HSE06 (partly with r2SCAN force constants) + T-matrix and Boltzmann transport predicts that nickel in an interstitial position in 3C-silicon carbide [F-43m] (net charge: +1, unpaired electrons: 1, free-carrier scattering omitted) (remark: the same calculation in r2SCAN missed its lab check on dopants that give free carriers; the defect's scattering is probably a little low; leaves out scattering by the defect's spin or reorientation; may not be converged in the phonon mesh) has a κph (T = 300 K, n_def = 1 × 10¹⁷ cm⁻³) of 537 W/m·K, a phonon thermal conductivity at 300 K and a defect density of 1 × 10¹⁸ cm⁻³ of 509 W/m·K, a κ_lat(300 K) at a defect concentration of 1×10¹⁹ cm⁻³ of 406 W/m·K and a lattice thermal conductivity κL (300 K, 1e20 defects/cm³) of 215 W/m·K. HSE06 (partly with r2SCAN force constants) + T-matrix and Boltzmann transport predicts that a scandium atom occupying a zinc lattice site in indium gallium zinc oxide [R3m] (modeled as ordered, q = +1 defects at 1E20/cm³, no phonon scattering by electrons or holes) (remark: the same calculation in r2SCAN missed its lab check on dopants that give free carriers; the defect's scattering is probably a little low; the real, disordered material conducts heat much less well) has a κph(300 K) along c of 17.3 W/m·K.